Pd_i migration in m-HfO2 (path: the lowest for long-range travel within one plane, charge 0) was studied in HSE06 (remark: not checked against measurements), where its lowest principal component of the activation elastic dipole tensor, transition state minus the orientation average of the ground state (positive if the crystal expands) equals 2.3 eV, its middle eigenvalue of ΔP = P_saddle − ⟨P_ground state⟩, with ⟨ ⟩ the average over orientations (positive for lattice expansion) equals 15.8 eV and its highest principal value of the activation elastic dipole tensor (saddle point minus orientation-averaged ground state, positive for expansion) equals 26.5 eV.
a single In adatom on bare TiN(111), ending in Ti (unreacted with the surface) was studied in RPBE (remark: the same calculation in r2SCAN+rVV10 missed its lab check; the program warned about an electronic state; the slab's magnetism may be an artefact), where its −E_ads, relative to the free atom (positive for stable adsorption) equals 2.55 eV.
Interstitial Si in YSi (Cmcm) was studied in r2SCAN + transition-state theory with r2SCAN vibrations (remark: this method missed its lab check on diffusion in compounds; a lower path may exist), where its log10 of the defect diffusion coefficient along the c axis in cm²/s at 300 °C equals -9.0.
Within HSE06 on r2SCAN geometries, an O atom (bonded to 4 Zn; 3.53 Å from the defect) at an O vacancy holding two H (charge +2; as one H on metal and a hydroxyl; the missing O was bonded to 1 In and 3 Zn; nearest metals Zn at 1.9 Å, Zn at 1.9 Å, In at 2.4 Å, Zn at 2.5 Å and Zn at 3.0 Å) in amorphous In-Zn oxide (In:Zn = 1:3) (remark: such values missed their lab check; a learned potential made the glass) is found to have an oxygen-17 quadrupolar coupling C_Q of -1.53 MHz.
Within transition-state theory on optB88-vdW//r2SCAN+rVV10, the reaction N-[C4H8O]* + Ru(EtCp)2 → N-Ru(EtCp)* + [C4H8O]EtCp* (Ru(EtCp)2 = bis(ethylcyclopentadienyl)ruthenium) at a full inhibitor layer of butanal (bound by butanal → C4H8O*; 0.9 per nm²) on amorphous Si3N4, surface groups: 4.3 NH2/nm² + 4.3 NH/nm² (in-plane cell area 1.16 nm², pressure of the gas 10 Pa) (remark: not checked against measurements; a structure isn't fully relaxed; from a constrained structure, not a true saddle; its edge-sharing tetrahedra may be unusually reactive; one patch of a glass that a learned potential made; the final products' energy is unknown; the slab has a lower form; with estimated vibrations) is found to have a log10 of net reaction events per site per second at 150 °C, disregarding competing reactions of -53.4, a log10 of net reaction events per site per second at 250 °C, disregarding competing reactions of -43.3 and a log10 of net reaction events per site per second at 350 °C, disregarding competing reactions of -36.5.
Within r2SCAN, a Ga atom (bonded to 4 O; 3.73 Å from the defect) at interstitial H (charge -1; as a hydroxyl; nearest metals Ga at 2.4 Å, Ga at 2.4 Å, In at 2.6 Å, In at 2.7 Å and In at 2.9 Å) in a-InGaZnO4 (cooling rate 3 K/ps) (remark: not checked against measurements; a learned potential made the glass; metals trap two of the electrons, and in HSE06 such forms are almost never as stable as charge +1; without the cell's charged background, about 0.2 eV higher per unit of positive charge; with the core hole its sign may differ) is found to have an initial-state Ga 1s core-level binding energy shift relative to the Ga average in the defect-free film of 0.10 eV and a Ga 1s BE shift (initial state only, same atom, defective minus pristine) of -0.07 eV.
the step in which adsorbed CH2CO and adsorbed O react to give adsorbed CHCO and adsorbed OH on Rh(111) was studied in RPBE//rev-vdW-DF2 (remark: not checked against measurements), where its ΔrE for separately adsorbed species equals 0.04 eV.
Al on the Sc site in cubic Al2Sc (Fd-3m) was studied in RPBE + dilute-defect thermodynamics with r2SCAN vibrations (remark: not checked against measurements), where its log₁₀ of the thermal-equilibrium defect concentration per lattice site at 400 °C at exact stoichiometry equals -9.2, its log10 of the equilibrium defect site fraction (per lattice site) at 400 °C, 0.2 at.% Al excess equals -2.7 and its log10 of the equilibrium defect site fraction (per lattice site) at 400 °C, 0.2 at.% Sc excess equals -15.9.